SevenNet-0 (machine-learned potential) run on Ga3AlAs2Sb2 (Pmm2) finished: formation energy from the elements = -0.25 eV per atom
PET-OMAD-S (machine-learned potential) run on Ta₄Si₃Ge (Cmmm, orthorhombic) finished: formation energy from the elements = -0.25 eV per atom
DFT (LDA) run on SnGeS₂ (Pmn2₁, orthorhombic) (remark: doubtful: it includes the strain energy of another functional's geometry) finished: formation energy from the elements = -0.45 eV per atom
DFT-r2SCAN run on Ti₄Pt₃PdSi₈ (Pm, monoclinic) finished: formation energy from the elements = -0.49 eV per atom
DFT-PBEsol run on NbRuN₂Br₂ (P6̄m2, hexagonal) finished: formation energy from the elements = 0.02 eV per atom
revTPSS run on YSc₂Al₂N₅ (I4mm, tetragonal) (remark: doubtful: it includes the strain energy of another functional's geometry) finished: formation energy from the elements = -1.43 eV per atom
r2SCAN+rVV10+SOC run on InGa₃S₄ (P3m1, trigonal) finished: formation energy from the elements = -0.79 eV per atom
PET-OMAD-S (machine-learned potential) run on ZrNb7N8 (C2/m) finished: formation energy from the elements = -1.31 eV per atom